First-principles data

* Mg₃Ta₆O₁₁ (0001) surface (space group No. 164), outermost layer a half-occupied layer of Mg, subsurface Mg and 3 O: r2SCAN direction-averaged surface stress (tensile positive) -1.3 N/m
* TaRuP (001) surface (space group No. 62), outermost layer Ru, subsurface P: r2SCAN γ_surf 2.45 J/m2
* Li₂CdSiO₄ (010) surface (space group No. 31), outermost layer Li₂O₂, subsurface O, from the bulk band edges: r2SCAN valence band maximum below the vacuum level 6.34 eV
* Ni3B (space group Pnma), dilute O solute on B's site: r2SCAN solution energy at the solubility limit 3.72 eV, volume change 3.4 Å³ per solute atom
* GaAlN2 (space group I-42d), interstitial Al, in the growth that favours it most: r2SCAN with HSE06 band edges (remark: further charges may be stable) formation energy (EF = Eg/2) 5.50 eV
* ordered Hg₀.₇₅Zn₀.₂₅S (space group No. 215), Hg antisite on the Zn site (HgZn), in the growth environment that most promotes this defect: r2SCAN+rVV10 with HSE06 band edges formation energy (EF = Eg/2) 0.08 eV
* double perovskite barium indium niobate (100) surface, outermost layer InNbO₄, subsurface O and, on the other side, outermost layer O, subsurface 2 Ba: r2SCAN average surface energy 1.15 J/m2, occupied surface-state energy relative to the VBM 0.61 eV, surface LUMO depth below the bulk conduction band minimum 0.64 eV, average of the principal surface stresses (mean of both faces, tension positive) 2.1 N/m
* 2H-aluminium nitride, C-on-N substitution (CN): HSE06 metastable transition level ε(3+/2+) measured from the VBM 0.47 eV, metastable transition level ε(3+/2+) measured down from the CBM 5.12 eV
* cubic zirconium oxide sulfide, S antisite on the O site (SO): r2SCAN with HSE06 band edges (remark: further charges may be stable) PL band width W(300 K) for electron capture by the +1 state 0.36 eV
* pyrope (Mg₃Al₂Si₃O₁₂), Al vacancy (VAl): r2SCAN with HSE06 band edges E_ZPL (electron capture, initial charge -2) 4.43 eV, Franck–Condon shift for electron capture at charge -2 1.49 eV, mean phonon energy Eph for capture of an electron by the -2 charge state 81 meV, S (Huang–Rhys, lower bound) for e⁻ capture at q = -2 18.3, classical energy barrier to non-radiative electron capture by the defect in charge state -2 1.45 eV, peak photon energy emitted if electron capture by the -2 charge state is radiative 2.94 eV
* AgZnGaS₃ (space group No. 8), Mg-on-Ga substitution (MgGa), in the growth environment that most promotes this defect: r2SCAN with HSE06 band edges (remark: further charges may be stable) E_f(q = -1, EF = E_VBM) 0.94 eV
* Si3N4, C migration by the vacancy mechanism, β-phase, on N's site, paired with a vacancy of N, charge 0: RPA+ on r2SCAN's orbitals (remark: In r2SCAN a form with the empty site further from the guest, or the host further rearranged, lies up to 0.4 eV below the lowest compact form; The program warned of excitonic_instability at the lowest form or on the highest hop, so an electronic state may not be the lowest; At the highest saddle the closed shell isn't the lowest electronic state; this method missed its lab check) Em (at least along [0 0 1]) 5.12 eV
* ordered GaAs₀.₂₅P₀.₇₅ (space group No. 215), As antisite on the Ga site (AsGa): DD-RSH-CAM transition level ε(2+/+) measured from the VBM 0.80 eV, transition level ε(2+/+) measured down from the CBM 1.16 eV, transition level ε(+/0) measured from the VBM 1.18 eV, donor ionization energy (+/0) 0.78 eV
* KCd4As3 (space group R-3m), (10-14) surface, ending in Cd over Cd and As: r2SCAN+rVV10 γ_surf 0.46 J/m2
* dolomite-type MgSn(BO₃)₂, N-on-O substitution (NO): HSE06 transition level ε(3+/2+) measured from the VBM 0.41 eV, transition level ε(3+/2+) measured down from the CBM 5.44 eV, transition level ε(2+/+) measured from the VBM 1.03 eV, transition level ε(2+/+) measured down from the CBM 4.82 eV, transition level ε(+/0) measured from the VBM 1.67 eV, donor ionization energy (+/0) 4.17 eV
* beta-ruthenium tetraphosphide, N-on-P substitution (NP), lattice site 2i, frac. coords [0.27, 0.43, 0.45]: r2SCAN with HSE06 band edges (remark: further charges may be stable) PL band width W(300 K) for hole capture by the -1 state 0.23 eV
* Ta₂PtS₆ (space group No. 12): r2SCAN+rVV10 exfoliation energy 22.7 meV Å⁻², E_exf per atom 75 meV per atom, density of states D(EF) of the free-standing layer 0.12 per eV per atom, single-layer band overlap 0.32 eV, monolayer work function 5.68 eV
* CdZn4Se5 (space group R3m), Li on Zn's site, site 3a at 0 0 0.4, in the growth that favours it most: r2SCAN with HSE06 band edges E_f(q = +1, EF = E_VBM) 1.42 eV, E_f(q = 0, EF = E_VBM) 0.71 eV, E_f(q = -1, EF = E_VBM) 0.83 eV
* Y2Ni3RhGa4 (space group P-4m2), (100) surface, ending in YNi2Ga2 over YNiRhGa2 and, on the other side, ending in YNiRhGa2 over YNi2Ga2: r2SCAN average surface energy 1.59 J/m2, average of the principal surface stresses (mean of both faces, tension positive) 1.0 N/m
* ordered ZnSe₀.₅S₀.₅ (space group No. 160), Se antisite on the Zn site (SeZn), 3a position (0, 0, 0), optimal growth conditions for forming this defect: r2SCAN with HSE06 band edges (remark: further charges may be stable) E_f(q = +2, EF = E_VBM) 1.12 eV, E_f(q = +1, EF = E_VBM) 1.41 eV, E_f(q = 0, EF = E_VBM) 2.08 eV, E_f(q = -1, EF = E_VBM) 3.96 eV, E_f(q = -2, EF = E_VBM) 5.75 eV
* Cu₄Ga₃AlSe₈ (112) surface (space group No. 1), outermost layer Cu₂Ga₂Se₄, subsurface Cu₂GaAlSe₄ and, on the other side, outermost layer Cu₂GaAlSe₄, subsurface Cu₂Ga₂Se₄: r2SCAN average surface energy 0.44 J/m2, average of the principal surface stresses (mean of both faces, tension positive) 0.6 N/m
* C₂₁H₁₃CdNO₄ (11̄0) surface (space group No. 2), outermost layer O (out of O₂H), subsurface 2 H, CH, OH (out of O₂H) and H: r2SCAN+rVV10 shift of the outer O atoms toward the vacuum, relative to the slab midplane -0.47 angstrom
* NdPS (space group No. 62), Nd vacancy (VNd), 4c site (0.02, 0.25, 0.15), most favorable growth conditions for this defect: r2SCAN with HSE06 band edges (remark: further charges may be stable) E_f(q = -1, EF = E_VBM) 3.17 eV, E_f(q = -2, EF = E_VBM) 3.94 eV, E_f(q = -3, EF = E_VBM) 4.90 eV
* diamond cubic elemental silicon, F interstitial complexed with a substitutional Au dopant (Fᵢ–Au_Si): HSE06 (remark: another spin is within 0.1 eV) total magnetisation (charge state 0) 2 μ_B
* dicalcium germanide (space group No. 62), Li-on-Ca substitution (LiCa), Wyck. 4c, x/a = 0.15, y/b = 0.25, z/c = 0.58: DD-RSH-CAM acceptor ionization energy (0/-) 0.00 eV, transition level ε(0/-) measured down from the CBM 0.69 eV
* TaNiAs (space group Pnma), neutral Ni vacancy, Ni-rich: r2SCAN unrelaxed formation energy E_f 0.41 eV, change in total magnetic moment 0.0 μ_B
* yttrium hexaboride (space group No. 221), silicon dissolved at low concentration: r2SCAN (remark: it replaces Y; with a chemical potential of -3.23 eV for the replaced atom) solution enthalpy referenced to the pure solute element 2.32 eV
* Au₂Al (210) surface (space group No. 62), outermost layer Au₄Al₂, subsurface Au₂Al: r2SCAN direction-averaged surface stress (tensile positive) 3.2 N/m
* baddeleyite (zirconium(IV) oxide), F interstitial complexed with a Mg-on-Zr substitution (Fᵢ–Mg_Zr): PBE0 (remark: Mg_Zr–F_i(-1) can rearrange into a lower defect; Mg_Zr–F_i can rearrange into a lower defect; F_i can rearrange into a lower defect) binding energy of the complex (positive = bound) for (Mg_Zr-Fᵢ) (q = -1) formed from Mg_Zr (q = 0) + Fᵢ (q = -1) 1.51 eV
* TbNi4Au (space group F-43m), (111) surface, ending in Au over Ni: r2SCAN work function φ 4.81 eV
* BeCN₂ (space group No. 119), P-on-N substitution (PN), host decomposition products as atomic reservoirs: r2SCAN with HSE06 band edges (remark: further charges may be stable) formation energy (EF = Eg/2) 6.12 eV
* monoclinic aluminum orthoniobate, F-on-O substitution (FO), lattice site 4i, frac. coords [0.14, 0, 0.03]: r2SCAN with HSE06 band edges no. of unpaired electrons for defect charge +1 0.00, no. of unpaired electrons for defect charge 0 1